ωB97M-V//ωB97X-D3(BJ) run on gas-phase dissociative electron attachment e⁻ + InHMeCl → InMeCl + H⁻ (remark: not checked against measurements) finished: thermochemical reaction threshold ΔE(0 K) = 2.17 eV
ωB97M-V//ωB97X-D3(BJ) run on gas-phase ion-pair formation e⁻ + Mg(OH)(OEt) → Mg(OH)⁻ + OEt⁺ (rearranged) + e⁻ (remark: not checked against measurements) finished: thermochemical reaction threshold ΔE(0 K) = 9.12 eV
B2GP-PLYP-D3(BJ)//ωB97X-D3(BJ) run on gas-phase dissociative ionization e⁻ + Ta(NEt)Br3 → Ta(NEt)Br2 + Br⁺ + 2 e⁻ (remark: not checked against measurements) finished: thermochemical reaction threshold ΔE(0 K) = 16.08 eV
r²SCAN-D4//ωB97X-D3(BJ) run on ion-pair production in the gas phase (e + SeCl(NH2) → SeCl⁺ + NH2⁻ + e) (remark: not checked against measurements) finished: thermochemical reaction threshold ΔE(0 K) = 11.20 eV
PBE0-D3(BJ)//ωB97X-D3(BJ) run on gas-phase ion-pair formation e⁻ + ZnEtBr → ZnBr⁻ + C2H5⁺ + e⁻ (remark: not checked against measurements) finished: thermochemical reaction threshold ΔE(0 K) = 8.79 eV
PBE0-D3(BJ)//ωB97X-D3(BJ) run on the gas-phase ion-pair formation e⁻ + Hacnac → CH3NHC(CH)CH3⁺ (rearranged) + CH3CO⁻ + e⁻, parent molecule: 4-methylamino-3-penten-2-one (remark: not checked against measurements) finished: thermochemical reaction threshold ΔE(0 K) = 8.98 eV
ωB97M-V//ωB97X-D3(BJ) run on gas-phase dissociative electron attachment e⁻ + AlMe2(CH2Ph) → AlMe2⁻ + CH2Ph (remark: not checked against measurements) finished: thermochemical reaction threshold ΔE(0 K) = 2.22 eV
ωB97M-V//ωB97X-D3(BJ) run on gas-phase dissociative ionization e⁻ + SnH2Et → SnHEt⁺ + H + 2 e⁻ (remark: not checked against measurements) finished: thermochemical reaction threshold ΔE(0 K) = 9.87 eV
B2GP-PLYP-D3(BJ)//ωB97X-D3(BJ) run on gas-phase dissociative ionization e⁻ + Ta(NMe2)3 → Ta(NMe2)2⁺ + NMe2 + 2 e⁻ (remark: not checked against measurements; a ground state's spin is unsure) finished: thermochemical reaction threshold ΔE(0 K) = 9.57 eV
B2GP-PLYP-D3(BJ)//ωB97X-D3(BJ) run on gas-phase dissociative ionization e⁻ + ZrCpBr2 → ZrBr2⁺ + Cp + 2 e⁻ (remark: not checked against measurements) finished: thermochemical reaction threshold ΔE(0 K) = 12.07 eV
ωB97M-V//ωB97X-D3(BJ) run on gas-phase dissociative electron attachment e⁻ + VCp2 → VCp + Cp⁻ (remark: not checked against measurements) finished: thermochemical reaction threshold ΔE(0 K) = 3.34 eV
r²SCAN-D4//ωB97X-D3(BJ) run on gas-phase ion-pair formation e⁻ + AlMe(OMe)2 → Al(OMe)2⁺ + CH3⁻ + e⁻ (remark: not checked against measurements) finished: thermochemical reaction threshold ΔE(0 K) = 10.43 eV
r²SCAN-D4//ωB97X-D3(BJ) run on gas-phase ion-pair formation e⁻ + WOF4(OMe2) → WOF4⁻ + Me2O⁺ + e⁻ (remark: not checked against measurements) finished: thermochemical reaction threshold ΔE(0 K) = 8.29 eV
B2GP-PLYP-D3(BJ)//ωB97X-D3(BJ) run on dissociative electron attachment to gas-phase InBr3(C2H4) producing InBr3⁻ and C2H4 (remark: not checked against measurements) finished: thermochemical reaction threshold ΔE(0 K) = -1.88 eV
CCSD(T)//ωB97X-D3(BJ) run on Al⁺ + Br⁻ ion-pair channel in gas-phase electron–AlBr collisions (remark: not checked against measurements) finished: thermochemical reaction threshold ΔE(0 K) = 7.17 eV
B2GP-PLYP-D3(BJ)//ωB97X-D3(BJ) run on dissociative ionization of gas-phase TaCl4(NC4H8) by electron impact to give TaCl3(NC4H8)⁺ + Cl + 2e⁻, ligand: pyrrolidino (remark: not checked against measurements) finished: thermochemical reaction threshold ΔE(0 K) = 10.12 eV